DFT results

At the MACE-MPA-0 (machine-learned potential) level, Ta2Ru3Al [#123] shows a wavenumber of the lowest-lying optical phonon at the Brillouin zone centre (negative if imaginary) of 83.66 1/cm.

According to DFT-PBEsol, Sn2AsTe [R3m] has a wavenumber of the lowest-lying optical phonon at the Brillouin zone centre (negative if imaginary) of 71.12 1/cm.

According to PET-MAD-S 1.6 (machine-learned potential), SrZn2F6 [#12] has a wavenumber of the lowest-lying optical phonon at the Brillouin zone centre (negative if imaginary) of 71.32 1/cm.

According to DFT-PBEsol, SrNi2P2 [#139] has a wavenumber of the lowest-lying optical phonon at the Brillouin zone centre (negative if imaginary) of 94.02 1/cm.